Crystal & Case & Functional & Remark & Result \\
\hline
Si/Ti-terminated TiSi(210) with one Ti atom 3.1 Å below the surface replaced by Mo & axes b < c < a & rev-vdW-DF2 & - & vertical offset of Mo above the highest atoms of the clean substrate -3.14 Å; shift of Mo from its lattice site 0.03 Å; r(Mo–nearest Si) 2.56 Å; r(Mo–nearest Ti) 2.90 Å; Bader net atomic charge Q(Mo) 0.14 e; maximal displacement magnitude among host atoms 0.10 Å \\
one molybdenum atom incorporated substitutionally on the titanium sublattice 1.0 Å beneath the C49-TiSi$_2$(021) surface terminated by silicon & axes a < c < b & rev-vdW-DF2 & the real surface would probably be partly covered by its own adatoms & vertical offset of Mo above the highest atoms of the clean substrate -1.26 Å; shift of Mo from its lattice site 0.21 Å; r(Mo–nearest Si) 2.48 Å; Bader net atomic charge Q(Mo) 0.20 e; maximal displacement magnitude among host atoms 0.13 Å \\